Q: What does PBEsol give for Ca2HfNb3Ir4 [C222]?
A: The volume is 20.5 Å³ per atom.

Q: What does rVV10 give for C4H9Cl2F3O3PSeSb [P21/c] (with the lattice vectors of C4H9Cl2F3O3PSSb) (remark: doubtful: two programs disagree under rVV10)?
A: The electron effective mass is 2.61 m_e.